Calculated properties

* interstitial Sn in amorphous Ta39Al14N47, geometry-optimized from the largest cavities, site average: r²SCAN (remark: a learned potential made the glass) Bader partial charge of tin at the transition state of the lowest-activation-energy hop -0.12 e, V_Bader(Sn) at the lowest-barrier saddle point 22.8 Å³, μ(Sn) at the saddle point, lowest-barrier hop 0 Bohr magnetons, shortest interatomic distance to Sn at the saddle point of the minimum-barrier jump 2.46 Å
* interstitial Sn in amorphous Si2N2O, charge q = 0, average of all cells: r²SCAN (remark: a learned potential made the glass; an electronic state is unsure) Bader charge of Sn at the transition state of migration 0.68 e, total magnetic moment at the transition state of migration 0.0 Bohr magnetons, shortest interatomic distance to Sn at the migration transition state 2.17 Å, elastic strain energy of the glass network at the migration transition state 5.25 eV
* B2 Nb1 (space group P6/mmm), vacancy-assisted Sn migration, on the Nb sublattice, in a pair with one Nb vacancy: r²SCAN net Bader charge of the Sn atom in the transition state 0.96 e, local magnetic moment on Sn in the transition state 0 Bohr magnetons, saddle-point relaxation volume 8.6 Å³, minimum Sn-B distance at the transition state 2.32 Å, minimum Sn-Nb distance at the transition state 2.54 Å
* Ru1 Ti1 (space group Pm-3m), Sn_Ru: r²SCAN partial charge on tin from Bader analysis -0.73 e, magnetic moment on the Sn atom 0 Bohr magnetons, defect relaxation volume 7.6 Å³, d_min(Sn-Ti) 2.76 Å, d_min(Sn-Ru) 3.05 Å
* C1 Ti1 (space group Fm-3m), vacancy-assisted Sn migration, on the C sublattice, in a pair with one C vacancy: r²SCAN net Bader charge of the Sn atom in the transition state -0.10 e, local magnetic moment on Sn in the transition state 0 Bohr magnetons, saddle-point relaxation volume 24.5 Å³, minimum Sn-C distance at the transition state 2.18 Å, minimum Sn-Ti distance at the transition state 2.44 Å
* C1 Hf1 (space group Fm-3m), vacancy-assisted Sn migration, on the C sublattice, in a pair with one C vacancy: r²SCAN net Bader charge of the Sn atom in the transition state -0.50 e, local magnetic moment on Sn in the transition state 0 Bohr magnetons, saddle-point relaxation volume 26.3 Å³, minimum Sn-C distance at the transition state 2.16 Å, minimum Sn-Hf distance at the transition state 2.58 Å
* interstitial Sn in amorphous Mo2C, geometry-optimized from the largest cavities, site average: r²SCAN (remark: a learned potential made the glass) Q_B(Sn), relaxed site 0.06 e, atomic volume of Sn at its relaxed site from Bader analysis 17.7 Å³, Sn magmom, relaxed site 0 Bohr magnetons, d_NN of Sn at its relaxed site 2.45 Å